DFT results

According to r²SCAN, with HSE06's ε∞, Gd2O2(SO4) in C2/c has a frequency of the highest optical mode at the Γ point (LO–TO splitting included) of 1240 1/cm.

At the r²SCAN, with HSE06's ε∞ level, Gd2MoO6 in C2/c shows a frequency of the highest optical mode at the Γ point (LO–TO splitting included) of 882 1/cm.